amorphous germanium-antimony-selenium-sulfur (22 at.% Ge, 13 at.% Sb, 21 at.% Se and 44 at.% S)
functional: r2SCAN with HSE06's shift
remark: a learned potential made the glass
RI at 1550 nm: 2.390

amorphous silver-tellurium (21 at.% Ag and 79 at.% Te)
functional: r2SCAN with HSE06's shift
remark: a learned potential made the glass
RI at 1550 nm: 5.529

amorphous Zr91Zn9 oxide
functional: r2SCAN
remark: a learned potential made the glass
static k value: 22.742

a-Si21.5Mg11.4K5.3Zn2.4O59.4
functional: r2SCAN
remark: a learned potential made the glass
static k value: 7.265